Calculated properties

Formula; Symmetry; Case; Theory; Remark; Result
Cs2UO4; I4/mmm; -; TASK; -; calculated band gap 2.3 eV
2H-BaNiO3; P63/mmc; -1% biaxial strain in the (0001) plane; DFT-r2SCAN; -; "hole mass (harmonic mean over directions) 1.926 m_e; energy relative to the unstrained cell 2.268 meV/atom; mean in-plane stress, positive in tension -2.408 GPa"
Pd4Ag2ZnHg; P4/mmm; -; PET-MAD-S 1.6 (machine-learned potential); -; bulk modulus 124 GPa
NbRu3O8; C2/m; (001) biaxial strain, ε = +1%; DFT-r2SCAN; -; "lattice constant a 9.303 Å; lattice constant b 6.181 Å; lattice constant c 4.549 Å; density 6.655 g/cm³; mean distance to the nearest neighbour 1.970 Å; shortest distance from Nb to its first shell of neighbours 1.986 Å"
Ga2Al2NAs3; P3m1; -; DFT-PBEsol; -; energy of formation -0.3 eV/atom
B19 TiPd; -; -1% uniaxial strain parallel to [001]; SOGGA; -; calculated band gap 0.0 eV
C4H20B4Cl2N2O6; P-1; at 1 gigapascals; vdW-DF3-opt2; -; calculated band gap 3.8 eV
ZrSnSSe3; Cm; -; rev-vdW-DF2; -; energy of formation -0.8 eV/atom
Pd2Au3AgIn3; P-62m; at 5 gigapascals; PET-OMat-S (machine-learned potential); -; volume 18 Å³/atom
LiBrF6; R-3m; -; PET-MAD-S 1.6 (machine-learned potential); -; "elastic constant C11 8.02 GPa; elastic constant C12 9.48 GPa; elastic constant C13 11.91 GPa; elastic constant C33 73.12 GPa; elastic constant C44 7.36 GPa"
MgZrPd; P-62m; -; DFT (LDA); -; density of states within about 0.2 eV of the Fermi level 0.816 states/eV per atom
Sc2CrAu9; P4/mmm; -; LAK; -; net moment 0.4 μB/atom
CeRhIn; P-62m; (0001) biaxial strain, ε = -1.5%; PET-OMat-S (machine-learned potential); -; "energy relative to the unstrained cell 3.415 meV/atom; mean in-plane stress, positive in tension -1.570 GPa"
Mo3Ta5; P4/mmm; -; DFT-r2SCAN; -; volume 17 Å³/atom
RhNi5Cu4; P4/mmm; -; DFT-PBEsol; doubtful; spin polarisation near the Fermi level -13.60 %
Ag8In3; C2/m; sheared by +1.2% between the [100] and [010] axes; DFT (LDA); -; density of states within about 0.4 eV of the Fermi level 0.278 states/eV per atom
AlNi2Cu5; C2/m; at 10 gigapascals; EAM (force field); -; volume 11 Å³/atom
Ba3RhC3N3; P6_3/m; -; ωB97X; -; calculated band gap 4.8 eV
Ag2CoGeSe4; Pmn21; spins parallel; DFT (LDA); doubtful: this method may have relaxed the cell to another structure than the given one; volume 22 Å³/atom
RuNi3Cu4; Cmm2; -; DFT-PBEsol; -; volume 11 Å³/atom
Hf2ZrScNb4; Cm; -; DFT-r2SCAN; -; energy of formation 0.1 eV/atom
AgNCO; R3m; -; vdW-DF2; -; lowest optical phonon at the zone centre (negative if imaginary) 67.52 cm⁻¹
BaIrO2; Cmcm; (010) biaxial strain, ε = +2%; DFT-r2SCAN; -; "longest distance from O to its first shell of neighbours 2.034 Å; strain normal to the (010) plane -1.322 %"
Kr; Fm-3m; -; PBEsol+D3(BJ)+SOC; doubtful; hole mass (harmonic mean over directions) 2.573 m_e